Calculated properties

4H-SiC (P63mc), interstitial Ni, 4H polytype, charge +1, 1 unpaired electron
functional: hybrid DFT (HSE06)
remark: rough, as its electronic state depends on the k-points
d(Ni–C) to the closest C atom: 1.91 angstrom
Ni–C stretching force constant for the nearest C atom: 10.1 eV/Å²
2nd to 3rd shortest Ni–C interatomic distance: 1.93 angstrom
Ni–C stretching force constant for the 2nd to 3rd nearest C atoms: 11.3 eV/Å²
4th shortest Ni–C interatomic distance: 2.05 angstrom
spring constant along the line from nickel to the 4th closest carbon atom: 6.6 eV/Å²